NbCl$_4$(ads) on NbSi$_2$(10$\bar{1}$2) with Si termination
functional: rev-vdW-DF2
shortest adsorbate-to-substrate Nb–Si bond distance: 2.54 angstrom
d$_{min}$(Nb_ads-Nb_surf): 3.07 angstrom
shortest adsorbate-to-substrate Cl–Si bond distance: 2.23 angstrom
shortest adsorbate-to-substrate Cl–Nb bond distance: 2.61 angstrom
largest Nb-Cl bond length inside the adsorbate: 2.80 angstrom